With r2SCAN meta-GGA, we obtain for Cs2MgTiMo4O16 [P-1] a total magnetic moment per atom of 0.0 μB/atom.

Calculations on Co3InSnS2 [R-3m] (temperature: 300) with Boltzmann equation in PET-MAD, on a structure that the potential relaxed and DFT didn't yield a relative coherence contribution to the lattice thermal conductivity at 300 K (BTE, machine-learned potential) of 3.72 %, a four-phonon scattering rate normalized to the total rate for heat-carrying phonons at 300 K (BTE with MLP force constants) of 13.3 %, a cutoff MFP giving half of the total lattice thermal conductivity at 300 K by the BTE with a machine-learned force field of 10.3 nm, a lattice contribution to the a-axis thermal conductivity at 300 K (MLFF + BTE) of 4.51 W/m·K, a b-axis lattice thermal conductivity at 300 K (machine-learned interatomic potential, phonon BTE) of 4.51 W/m·K and a phonon thermal conductivity along the c axis at 300 K from the BTE with an ML potential of 2.66 W/m·K.

Calculations on rhombohedral Hf1 Ni1 O3 [R3c, #161] (temperature: 300) with r²SCAN+U yield a four-phonon contribution to the total scattering rate of heat-carrying phonons at 300 K (BTE, r2SCAN+U) of 4.0 % and a Λ$_{50}$ (r2SCAN+U phonon BTE, 300 K) of 124.2 nm.

With r2SCAN meta-GGA, we obtain for the (001) surface of SrLaAlO4 [P21/c] a surface energy σ of 1.1 J/m^2.